DFT results

Formula; Symmetry; System; Method; Remark; Ionisation energy [eV]
BaAuBiSe3(010) slab; #11; 8.5 Å thin film; WC; doubtful: the cells may differ in a second way, such as a distortion that only some of them made, so their differences needn't come from the stated change; 5.5
BeHgS2(110) slab; #122; 5.8 Å thin film; HSE06; -; 6.8
LaAuO3(100) slab; #11; 15.3 Å thin film; r²SCAN+rVV10; -; 4.4
Cs2CdGeTe4(100) slab; #121; 4.5 Å thin film; PBEsol; -; 5.1
BaZrN2; -; slab cut parallel to the (100) plane, thickness ~10 Å, Ca replacing the outermost Ba atoms; vdW-DF3-opt2; -; 3.4
Fr5Br2I3; C2/m; (110) surface, 5.1 Å film; PBEsol; -; 5.4
BiSb5Se6Te3; #8; free-standing 2D crystal, number of layers: 2; r²SCAN+D3(BJ); -; 5.4
MgHg4SeTe4; Imm2; (010) surface, 9.1 Å film; mBEEF; doubtful: the cells may differ in a second way, such as a distortion that only some of them made, so their differences needn't come from the stated change; 5.4
Sr2RuH6; Fm-3m; (110) surface, 8.0 Å film; TPSS; -; 3.9
Ag2SiS3(100) slab; #36; 5.7 Å thin film; HLE17; -; 7.1
Al3AsSb2(100) slab; #119; 6.4 Å thin film; HSE06; -; 5.3
In4GaP5(100) slab; #82; 18.3 Å thin film; optPBE-vdW; -; 4.7
Rb4NiO4(010) slab; #12; 12.7 Å thin film; r²SCAN+rVV10; -; 3.3
InScO3; R3m; (11-20) surface, 5.1 Å film; LDA; -; 6.1
Rb2PdH4(100) slab; #136; 11.6 Å thin film; AM05; -; 4.1
Pb4CdS5; I4; (110) surface, 6.5 Å film; r2SCAN; -; 4.8
Hg2Zn2STe3(010) slab; #8; 10.8 Å thin film; r²SCAN+D4; -; 5.4
Ca2CrN3; P-1; (100) surface, 9.4 Å film; TASK; -; 2.0
potassium monophosphide(100) slab; #19; 6.0 Å thin film; PBEsol+D3(BJ); -; 2.6
ZrTiO4; P21; (001) surface, 10.2 Å film; HSE06; -; 4.8
Ga2Al3PAs4(11-20) slab; #160; 8.0 Å thin film; LDA; -; 5.5
In3GaNAs3(010) slab; #8; 10.1 Å thin film; r2SCAN; -; 5.2
potassium iododichloride(001) slab; #15; 4.3 Å thin film; LDA; -; 6.3
Cd3Zn2S2Se3; R3m; (11-20) surface, 8.2 Å film; HSEsol; -; 6.4